Q: What does r2SCAN+U give for cubic Co3O4 (space group Fd-3m)?
A: The magnetic moment per atom is 0.00 Bohr magnetons per atom.

Q: What does DFT (PBEsol) give for orthorhombic SrCaInN (space group Cmcm)?
A: The average volume per atom is 23.6 Å3/atom.